First-principles data

monoclinic Ta$_{3}$VC$_{4}$ (P2$_{1}$/m), ε$_{biax}$ = +2% in the (001) plane | PBEsol | V/N: 10.8 A^3/atom
FePtPdNi (P2/m), +3% uniaxial strain along [100] | PBEsol | V/N: 13.3 A^3/atom
tetragonal ordered In$_{0.5}$Ga$_{0.5}$N (P4/mmm) | PBEsol | V/N: 11.2 A^3/atom
elpasolite K$_{2}$NaFeF$_{6}$ | PBEsol | V/N: 14.3 A^3/atom